Simulation summary

crystal & system & method & remark & initial-state O 1s binding-energy shift (relative to its element's mean in the defect-free film) [eV] & initial-state O 1s binding-energy shift (relative to the same atom without the defect) [eV] \\
\hline
a-InGaZnO4 & O atom (bonded to 2 In and 2 Zn; 2.97 Å from the defect) at an O vacancy holding two H (charge 0; as two H on metals; the missing O was bonded to 1 In, 1 Ga and 1 Zn; nearest metals Ga at 1.8 Å, Zn at 2.2 Å, In at 2.3 Å, Zn at 2.8 Å and Ga at 3.6 Å) & r²SCAN & not checked against measurements; a learned potential made the glass; includes a lasting rearrangement of the glass; with the core hole its sign may differ & 0.42 & -0.02 \\